{"compound": "rhombohedral LaSe2Tl", "space_group": "R-3m, no. 166", "method": "r2SCAN", "remark": "without LO-TO splitting", "highest-frequency Γ mode without LO–TO splitting [cm-1]": 153}
{"compound": "monoclinic Na2O3Ti", "space_group": "C2/m, no. 12", "method": "evGW0", "theoretical E_gap [eV]": 6.02}
{"compound": "Zr2HIBr5", "space_group": "Pm", "method": "optB86b-vdW", "density [g/cm³]": 4.45, "energy above the convex hull of competing phases [meV per atom]": 57, "density of states at the Fermi energy [per eV per atom]": 0.14}
{"compound": "C14 Laves phase CaCd2", "method": "r2SCAN, for the best-conducting or the mean polarisation", "lowest plasmon energy for the most conductive or the average polarisation [eV]": 8.96}
{"compound": "trigonal NNa2Sr2", "space_group": "P-3m1, no. 164", "method": "r2SCAN+rVV10", "atomic volume [A^3/atom]": 33.2}
{"compound": "tetragonal BH4K3Rb", "space_group": "P-4m2, no. 115", "method": "PBEsol", "room-temperature resistivity [μΩ-cm]": 21.7}
{"compound": "trigonal AsBrIn2Se", "space_group": "P3m1, no. 156", "method": "a calculation of effective masses (r2SCAN on HSE06's structure, without spin-orbit coupling)", "minimum eigenvalue of the hole effective-mass tensor [m0]": 0.64, "vertical energy spacing from the valence band edge to the next band below [eV]": 0.00, "minimum energy separation to the next conduction band for states near the CBM [eV]": 1.47, "minimum VB1–VB2 splitting over states near the VBM [eV]": 0.00, "r2SCAN mean effective mass m* of the heavier carrier type [m0]": 0.96}
{"compound": "SrBi2O4", "space_group": "I4/mmm", "method": "a calculation of effective masses (r2SCAN on HSE06's structure, without spin-orbit coupling)", "remark": "or more", "maximum eigenvalue of the hole effective-mass tensor [m0]": 50}
{"compound": "tetragonal Cs2O4Os", "space_group": "I-42d, no. 122", "method": "r2SCAN", "static k value": 5.3}
{"compound": "orthorhombic platinum diiodide (PtI2)", "space_group": "Pnma, no. 62", "method": "r2SCAN+rVV10", "atomic volume [A^3/atom]": 34.7}
{"compound": "tetragonal MgSe2Zn", "space_group": "I-42d, no. 122", "method": "HSE06", "theoretical E_gap [eV]": 3.06}
{"compound": "rhombohedral Ba3Hg4Te", "space_group": "R-3m, no. 166", "method": "PBEsol", "electrical resistivity due to phonon scattering at 300 K along the least resistive direction [μΩ-cm]": 80.81, "ρ_max/ρ_min over crystal directions": 3.88, "Ziman resistivity ρ_e-ph at T = 77 K [μΩ-cm]": 25.80, "phonon-limited temperature coefficient of resistivity α (300 K) [% per K]": 0.34, "electron momentum relaxation time at 300 K (Drude model) [fs]": 5.4, "PBEsol plasma energy [eV]": 2.91}
{"compound": "tetragonal Ge2O6Pt", "space_group": "P42/mnm, no. 136", "method": "GW (G0W0 from r2SCAN)", "theoretical E_gap [eV]": 3.60}
{"compound": "La6Ge2I5Br2", "space_group": "C2/m", "method": "r2SCAN+rVV10", "largest principal plasma frequency [eV]": 2.79, "ω_p,max/ω_p,mid": 3.3}
{"compound": "orthorhombic CuSe3TlZr", "space_group": "Cmcm, no. 63", "method": "a calculation of effective masses (r2SCAN on HSE06's structure, without spin-orbit coupling)", "minimum eigenvalue of the hole effective-mass tensor [m0]": 0.23, "maximum eigenvalue of the hole effective-mass tensor [m0]": 37.3, "vertical energy spacing from the valence band edge to the next band below [eV]": 0.31, "minimum energy separation to the next conduction band for states near the CBM [eV]": 0.03, "minimum VB1–VB2 splitting over states near the VBM [eV]": 0.24, "energy separation between the CBM and the opposite-spin conduction band edge [eV]": 0.00}
{"compound": "tetragonal F2ORb4", "space_group": "I4/mmm, no. 139", "method": "r2SCAN", "density [g/cm³]": 4.10, "energy above the convex hull of competing phases [meV per atom]": 62}
{"compound": "rhombohedral Br3GeNa", "space_group": "R3c, no. 161", "method": "r2SCAN+rVV10", "maximum electromechanical coupling coefficient k_t² [%]": 30.5, "maximum longitudinal piezoelectric strain coefficient [pC/N]": 37.5, "e_33,max [C/m2]": 0.65, "highest e31,f of a substrate-clamped film [C/m2]": 0.13, "maximum piezoelectric voltage constant g_33 [mV m/N]": 411.2, "largest ratio of the squared effective piezoelectric coefficient e31,f to the absolute permittivity [GPa]": 0.2}
{"compound": "HfTa3N6", "space_group": "C2/m", "method": "PBE", "magnetic moment [μ_B/atom]": 0.00}
{"compound": "tetragonal BeIrSi", "space_group": "P4/nmm, no. 129", "method": "a learned potential, which relaxed it where DFT didn't", "V (MLIP-relaxed) [A^3/atom]": 12.04, "MLFF formation energy at the MLFF-optimized geometry [eV per atom]": -0.420, "MLIP E_hull (MLIP-relaxed structure) [meV per atom]": 157}
{"compound": "orthorhombic scandium oxybromide (ScOBr)", "space_group": "Pmmn, no. 59", "method": "rev-vdW-DF2", "ΔE_f [eV per atom]": -2.90}
{"compound": "cubic AcRaTl2", "space_group": "Fm-3m, no. 225", "method": "r2SCAN", "magnetic moment [μ_B/atom]": 0.00}
{"compound": "Ba2Mg", "space_group": "I4/mcm", "method": "r2SCAN", "density [g/cm³]": 3.12, "atomization energy per atom [eV per atom]": 1.91, "density of states at the Fermi energy [per eV per atom]": 1.063}
{"compound": "tetragonal Pt2Si2Sr", "space_group": "P4/nmm, no. 129", "method": "r2SCAN", "atomic volume [A^3/atom]": 18.3}
{"compound": "LiIn(CO3)2", "space_group": "C2/c", "method": "HSE06, of the electrons alone, at long wavelengths", "optical birefringence": 0.189, "optical refractive index": 1.657}
{"compound": "hexagonal Pt2SbTl", "space_group": "P-6m2, no. 187", "method": "r2SCAN", "r2SCAN resistivity of a square wire of width 8 nm at 300 K [μΩ-cm]": 18.0}
{"compound": "tetragonal CsNaO", "space_group": "P4/nmm, no. 129", "method": "r2SCAN+rVV10", "theoretical min. direct gap [eV]": 2.84}
{"compound": "rhombohedral GeP3Pt4Sr4", "space_group": "R3, no. 146", "method": "r2SCAN", "theoretical E_gap [eV]": 0.00}
{"compound": "rhombohedral C5ErTa4", "space_group": "R-3m, no. 166", "method": "linear response in r2SCAN", "EPC constant λ": 0.88}
{"compound": "rhombohedral Lu2RuS", "space_group": "R-3m, no. 166", "method": "r2SCAN", "theoretical E_gap [eV]": 0.00}
{"compound": "Li4CuCl5", "space_group": "Cmmm", "method": "DD-r2SCANH with spin-orbit coupling", "bandgap difference (lowest direct − fundamental, DD-r2SCANH) [eV]": 1.19}
{"compound": "rhombohedral RbScSe2", "space_group": "R-3m, no. 166", "method": "r2SCAN", "ΔE_f [eV per atom]": -1.85}
{"compound": "NiAs-type AlAs", "space_group": "P63/mmc", "method": "r2SCAN", "density [g/cm³]": 4.68, "energy above the convex hull of competing phases [meV per atom]": 318, "atomization energy per atom [eV per atom]": 3.54, "density of states at the Fermi energy [per eV per atom]": 0.14, "experimental value": "AlAs (F-43m): cohesive energy 3.78 eV per atom (bulk 3D crystal); AlAs (zincblende, F-43m): density 3.76 g/cm³ (calculated from lattice parameter)"}